We ran GGA-PBEsol on the (100) surface of K2HgO2 (space group I4/mmm) (7.8 Å film) and found that its E_vac − E_VBM is 2.9 eV.
Experimentally, SiO2 (amorphous) has an electron affinity of 0.9 eV (300 K, approximate). When an alpha-quartz SiO2(0001) slab (12.7 Å film) is calculated with GGA-PBEsol, the electron affinity χ is 4.6 eV.
We ran GGA-PBEsol on Ti2ReB2 (space group P4/mbm) and found that its density of states N(E) averaged over approximately EF ± 0.4 eV is 0.295 states/eV per atom.
We ran PBE+D3(BJ) on a sheet of TlGaTeS (space group R3m) (2 layers) and found that its N(EF) is 0.239 states/eV per atom.
We ran HSE06 on a LiCu2F5(0 0 1) slab (space group Cmcm) (14.6 Å film) and found that its max. atomic spin moment ms is 0.846 μ_B.
We ran GGA-PBE on the (110) surface of WCu (space group P4/mmm) (3.7 Å film) and found that its workfunction is 4.3 eV.
We ran GGA-PBE on In4GaSb5 (space group R3m) and found that its length of lattice vector a is 4.637 angstrom, its lattice parameter c is 56.76 angstrom, its crystal density is 5.362 g/cm^3, its average nearest-neighbour interatomic distance is 2.817 angstrom and its minimum distance between any two atoms is 2.702 angstrom.
We ran rev-vdW-DF2 on the Cl_Se defect (site 4 of 5) in Pt3TeSe5 (space group P3m1) (20% Cl) and found that its density of states N(E) averaged over approximately EF ± 0.4 eV is 0.455 states/eV per atom.
We ran LDA on a WGeSi(1 0 0) slab (space group I4mm) (4.9 Å film) and found that its workfunction is 4.8 eV.
In the lab, bulk GeBi2Te4 (trigonal, R-3m) shows a band gap of 0.19 eV. We ran r2SCAN+rVV10 on a 2D sheet of GeBi2Te4 (space group R3m) (1 layer) and found that its theoretical electronic band gap is 0.6 eV.
We ran r²SCAN on a sheet of BiSbSe2Te and found that its electron affinity χ is 4.6 eV.
We ran LDA on tetragonal WSi2 and found that its density of states N(E) averaged over approximately EF ± 0.4 eV is 0.138 states/eV per atom.